Within rev-vdW-DF2, the elementary step Al(CH$_{2}$CHCH$_{2}$)(C$_{2}$H$_{5}$)* + * → Al(CH$_{2}$CHCH$_{2}$)* + C$_{2}$H$_{5}$* on Al-terminated NiAl(100) (remark: the barrier may be far too high, as the path may not begin at the reactant's lowest pose) is found to have a Al-C distance in the transition state (breaking bond) of 2.39 Å, a magnitude of the transition state's imaginary frequency (rigid slab) of 71 cm-1, a net Bader charge on the adsorbate in the transition state of -2.09 e and a zero-point correction to the forward barrier of -0.03 eV. Within rev-vdW-DF2, Al(acac)(CH$_{3}$)$_{2}$(ads) → Al(acac)(CH$_{3}$)(ads) + CH$_{3}$(ads) on Ru(10$\bar{1}$1) (acac: acetylacetonate) is found to have a Al-C distance in the transition state (breaking bond) of 2.75 Å, a magnitude of the transition state's imaginary frequency (rigid slab) of 80 cm-1, a net Bader charge on the adsorbate in the transition state of -0.40 e and a zero-point correction to the forward barrier of -0.03 eV.